Computed values

crystal; case; method; remark; entropy change on sublimation at 298 K and 1 bar [J/(mol K)]
solid Nd(C12H22NO2)3 (C12H22NO2 has SMILES CCC(C=C([O-])C(C)(C)C)=NCCOC); molecular crystal, space group P-1, 2 formula units per primitive cell; rev-vdW-DF2; "this method missed its lab check on differences between like compounds; probably too high, as the crystal has no thermal expansion or disorder"; 283